zero-bias MIM junction of FE ZrO2(001) (Pca2_1) with Mo(110) on both sides, 8 cation planes thick, bcc Mo strained to fit the film, abrupt single-domain model, polarization counted from cubic fluorite, with 1/2 H added for each outermost cation at its top interface
functional: LDA on r²SCAN+rVV10 geometries
remark: not checked against measurements
Δ[(φn,top + φn,bottom)/2] between polarization states (up − down): -0.10 eV
net energy change on reversing the polarization from down to up: -0.14 J/m^2

shorted Hf0.5Zr0.5O2-based FeCAP (Pca21 phase, (111) orientation) with Pt(111) electrodes, 6 cation planes thick, ordered alloy, fcc Pt strained to fit the film, abrupt single-domain model, polarization counted from cubic fluorite, with W in place of all the outermost cations and 1 O added for each outermost cation at its top interface
functional: TASK on r²SCAN+rVV10 geometries
remark: not checked against measurements; an electrode reconstructed; sensitive to spin
Δ[(φn,top + φn,bottom)/2] between polarization states (up − down): -0.23 eV

RuAl(001)/KNbO3(001)/RuAl(001) capacitor (P4mm film, Ru-terminated electrodes) under short-circuit boundary conditions, 16 cation planes thick, ending in NbO2 below and KO above, CsCl-type RuAl strained to fit the film, abrupt single-domain model
functional: RPBE on r²SCAN+rVV10 geometries
remark: not checked against measurements; the electrode is strained by up to 5.8%; sensitive to the k-mesh; carriers spilled into the film in r2SCAN+rVV10, so barriers and fields reflect a pinned band edge, not the interface
Δ[(φn,top + φn,bottom)/2] between polarization states (up − down): 0.19 eV

polar tetragonal (P4mm) PbZr0.5Ti0.5O3(001) slab between the (001) faces of two short-circuited nickel electrodes, 16 cation planes thick, ending in (Zr,Ti)O2 below and PbO above, ordered alloy, fcc Ni strained to fit the film, single domain
functional: LDA on r²SCAN+rVV10 geometries
remark: not checked against measurements; an interface reacted; carriers spilled into the film in r2SCAN+rVV10, so barriers and fields reflect a pinned band edge, not the interface
Δ[(φn,top + φn,bottom)/2] between polarization states (up − down): 0.68 eV

wurtzite Al0.67Sc0.33N(0001) capacitor with short-circuited Pt(111) electrodes, 8 cation planes thick, ordered alloy with zigzag chains of the rarer cation, fcc Pt strained to fit the film, abrupt single-domain model, with Hf in place of all the outermost cations at its top interface
functional: LDA on r²SCAN+rVV10 geometries
remark: not checked against measurements
Δ[(φn,top + φn,bottom)/2] between polarization states (up − down): -0.83 eV
net energy change on reversing the polarization from down to up: -1.07 J/m^2

(001)-oriented polar orthorhombic Hf0.5Zr0.5O2 (space group Pca2_1) between short-circuited titanium-terminated TiN(111) electrodes, 8 cation planes thick, ordered alloy, rock-salt TiN strained to fit the film, abrupt single-domain model, polarization counted from cubic fluorite, with Pt in place of the metal of the electrode's first plane at its top interface
functional: LDA on r²SCAN+rVV10 geometries
remark: not checked against measurements; an electrode reconstructed
Δ[(φn,top + φn,bottom)/2] between polarization states (up − down): 0.34 eV
net energy change on reversing the polarization from down to up: -2.05 J/m^2

short-circuited TiN(111)/Al0.67Sc0.33N(0001)/TiN(111) capacitor with a wurtzite film and Ti-terminated electrodes, 8 cation planes thick, ordered alloy with zigzag chains of the rarer cation, rock-salt TiN strained to fit the film, single domain, with In in place of all the outermost cations at its top interface
functional: RPBE on r²SCAN+rVV10 geometries
remark: not checked against measurements; the electrode is strained by up to 5.6%; an interface reacted
Δ[(φn,top + φn,bottom)/2] between polarization states (up − down): -0.89 eV
net energy change on reversing the polarization from down to up: -1.48 J/m^2

shorted MFM stack of RuAl(110)/o-Hf0.5Zr0.5O2(001) (Pca21)/RuAl(110), 8 cation planes thick, ordered alloy, CsCl-type RuAl strained to fit the film, abrupt single-domain model, polarization counted from cubic fluorite, with 1 O added for each outermost cation at its top interface
functional: LDA on r²SCAN+rVV10 geometries
remark: not checked against measurements; an electrode reconstructed
Δ[(φn,top + φn,bottom)/2] between polarization states (up − down): -0.11 eV
net energy change on reversing the polarization from down to up: -0.34 J/m^2

zero-bias MIM junction of FE ZrO2(111) (Pca2_1) with Ru(0001) on both sides, 6 cation planes thick, hcp Ru strained to fit the film, abrupt single-domain model, polarization counted from cubic fluorite, with 1 O removed for each outermost cation at its top interface
functional: PBEsol on r²SCAN+rVV10 geometries
remark: not checked against measurements
Δ[(φn,top + φn,bottom)/2] between polarization states (up − down): -0.22 eV
net energy change on reversing the polarization from down to up: 0.26 J/m^2

zero-bias MIM junction of FE Hf0.5Zr0.5O2(001) (Pca2_1) with W(110) on both sides, 8 cation planes thick, ordered alloy, bcc W strained to fit the film, abrupt single-domain model, polarization counted from cubic fluorite, with 1/2 F added for each outermost cation at its top interface
functional: LDA on r²SCAN+rVV10 geometries
remark: not checked against measurements
Δ[(φn,top + φn,bottom)/2] between polarization states (up − down): 0.16 eV

shorted Hf0.5Zr0.5O2-based FeCAP (Pca21 phase, (111) orientation) with Ir(111) electrodes, 6 cation planes thick, ordered alloy, fcc Ir strained to fit the film, abrupt single-domain model, polarization counted from cubic fluorite, with 1/2 O removed and 1/2 F added for each outermost cation at its top interface
functional: LDA on r²SCAN+rVV10 geometries
remark: not checked against measurements
Δ[(φn,top + φn,bottom)/2] between polarization states (up − down): 0.03 eV
net energy change on reversing the polarization from down to up: -0.07 J/m^2

zero-bias MIM junction of FE Hf0.5Zr0.5O2(001) (Pca2_1) with Mo(110) on both sides, 8 cation planes thick, ordered alloy, bcc Mo strained to fit the film, abrupt single-domain model, polarization counted from cubic fluorite, with Mg in place of all the outermost cations and 1 O removed for each outermost cation at its top interface
functional: RPBE on r²SCAN+rVV10 geometries
remark: not checked against measurements
Δ[(φn,top + φn,bottom)/2] between polarization states (up − down): 0.08 eV
net energy change on reversing the polarization from down to up: -0.05 J/m^2

shorted capacitor of polar (Pca21) Hf0.5Zr0.5O2 (001) on Ti-ended TiN(111) and under Nb-ended NbN(111), 8 cation planes thick, ordered alloy, rock-salt TiN and rock-salt NbN strained to fit the film, abrupt single-domain model, polarization counted from cubic fluorite
functional: PBEsol on r²SCAN+rVV10 geometries
remark: not checked against measurements; an electrode reconstructed; a band edge may be pinned at the Fermi level; electrons in the film probably pin an interface's barrier
Δ[(φn,top + φn,bottom)/2] between polarization states (up − down): -0.07 eV